DFT results

When rhombohedral Mg₄Rh₂PdAg (R-3m, rhombohedral) is calculated with DFT-r2SCAN, the 4d-projected electron count per Rh site in the occupied bands is 9.0, the mean energy of the filled rhodium 4d states measured from the Fermi level is -2.07 eV, the 4d-projected electron count per Pd site in the occupied bands is 9.6, the mean energy of the filled palladium 4d states measured from the Fermi level is -3.39 eV, the 4d-projected electron count per Ag site in the occupied bands is 9.9 and the mean energy of the filled silver 4d states measured from the Fermi level is -5.69 eV.
We ran r2SCAN+rVV10 on tetragonal La₇SiBi₂N₂ (I4/mmm, tetragonal) and found that its lightness (L*) is 68, its redness (a*) is -2, its colour coordinate b* is 0.00 and its colour coordinate C* (CIELAB) is 2.
We ran r2SCAN+rVV10 on tetragonal Ta₃S₂ (I4/mmm, tetragonal) and found that its Ta 5d contribution to N(EF) in states per eV per Ta atom is 0.48 and its S 3p contribution to N(EF) in states per eV per S atom is 0.094.
We ran DFT-r2SCAN on tetragonal Ba₃PbF₈ (I4/mmm, tetragonal) and found that its electronic band gap at the r2SCAN level without SOC is 5.93 eV.
When Eu2H3Cl (P-3m1) is calculated with r2SCAN+SOC, the spin magnetisation is 1.73 T.
When monoclinic FrRbO₂ (C2/c, monoclinic) is calculated with r2SCAN+rVV10 shifted to the HSE06 gap, the direct absorption onset at α = 1 μm⁻¹ is 3.34 eV, the theoretical excess of the optical onset over the energy gap is 0.32 eV, the direct absorption onset at α = 10 μm⁻¹ is 4.16 eV, the α_direct at λ = 589 nm is 0.00 per μm and the ideal solar cell efficiency for a 0.5 μm thick absorber with direct absorption only is 2.2 %.
When triclinic LiCd₄Ge₅O₁₄(OH) (P-1, triclinic) is calculated with DFT-r2SCAN, the energy separation between the two highest valence bands is 0.01 eV.
When cubic CuSb₂S₄ (Fd-3m, cubic) is calculated with DFT-r2SCAN, the nearest-neighbour bond length d(Cu–S) is 2.28 Å and the nearest-neighbour bond length d(Sb–S) is 2.72 Å.
When hexagonal Po₂Se (P6₃mc, hexagonal) is calculated with r2SCAN+rVV10, the volume is 32.8 Å³ per atom.
When hexagonal Sr₅Ga₅Si (P-6m2, hexagonal) is calculated with DFT-r2SCAN, the shear elastic modulus is 23.3 GPa, the elastic modulus is 58.8 GPa, the Poisson coefficient is 0.26, the theoretical density is 4.63 g/cm3, the bulk modulus is 41.0 GPa and the A^U is 0.09.
When tetragonal W₃Mo₄Cr (P4/mmm, tetragonal) is calculated with DFT-r2SCAN, the average interband contribution to Im(ε) in the 800–2500 nm range is 36.
When cubic RhCuZnGa (F-43m, cubic) is calculated with DFT-r2SCAN, the DOS at the Fermi level is 0.39 per eV per atom.